AM05 run on CuRbGe2 [P4_2/mmc] finished: volume = 45 A^3/atom
PBEsol run on NbTa2Ge2 [P4/mbm] finished: volume = 16 A^3/atom